Computed values

Within r²SCAN+rVV10, the band of the twist of CH2 bonded to C and Mo (mixed with the rock of CH3 bonded to C; one mode per cell) at the reacting site after the step O-MoCl4* + BEt3 → O-MoEtCl3* + BEt2Cl (earlier: MoCl5 binds at O-H and loses Cl as HCl) on α-cristobalite SiO2(101) with 4.9 single silanols per nm² (1.6 nm² cell) (remark: the product may have lower forms) is found to have a band composition (share of the assigned motion) of 49 %.